We ran anisotropic Eliashberg theory in r2SCAN on KPd2In3 intermetallic (Cmcm) and found that its anisotropic Eliashberg Tc with the r2SCAN functional (incl. SOC correction, if any) is 0.3 K.
When ZrAsSe (P4/nmm) (spin-orbit: if heavy) is calculated with anisotropic Eliashberg theory in r2SCAN, the anisotropic Eliashberg Tc with the r2SCAN functional (incl. SOC correction, if any) is 1.8 K.
When Ti8C4N (R-3m) is calculated with anisotropic Eliashberg theory in r2SCAN, the anisotropic Eliashberg Tc with the r2SCAN functional (incl. SOC correction, if any) is 0.0 K.
We ran anisotropic Eliashberg theory in r2SCAN on the technetium silicide Tc2Si (Pnma) (spin-orbit: if heavy) and found that its anisotropic Eliashberg Tc with the r2SCAN functional (incl. SOC correction, if any) is 7.2 K.
When the molybdenum silicide Mo2Si (I4/mcm) is calculated with anisotropic Eliashberg theory in r2SCAN, the anisotropic Eliashberg Tc with the r2SCAN functional (incl. SOC correction, if any) is 5.2 K.
We ran anisotropic Eliashberg theory in r2SCAN on Ag5Al6 intermetallic (C2/m) (spin-orbit: if heavy) and found that its anisotropic Eliashberg Tc with the r2SCAN functional (incl. SOC correction, if any) is 0.3 K.
We ran anisotropic Eliashberg theory in r2SCAN on Mg2Cu3Be intermetallic (P63/mmc) and found that its anisotropic Eliashberg Tc with the r2SCAN functional (incl. SOC correction, if any) is 0.0 K.
We ran anisotropic Eliashberg theory in r2SCAN on Ni2In3 intermetallic (P-3m1) and found that its anisotropic Eliashberg Tc with the r2SCAN functional (incl. SOC correction, if any) is 0.0 K.